With r2SCAN, we obtain for an O atom (bonded to 3 In and 1 Ga; 2.80 Å from the defect) at interstitial H (charge -1; as H on metal; nearest metals In at 1.7 Å, Ga at 1.9 Å, Ga at 2.9 Å, In at 3.4 Å and In at 3.5 Å) in amorphous InGaZnO4 (remark: not checked against measurements; a learned potential made the glass; usually not the lowest form at this charge; without the cell's charged background, about 0.2 eV higher per unit of positive charge; with the core hole its sign may differ) an O 1s binding energy shift in the initial-state approximation, relative to the O mean in the pristine film of 0.32 eV and an initial-state contribution to the O 1s binding energy shift, referenced to the same atom with no defect present of 0.12 eV.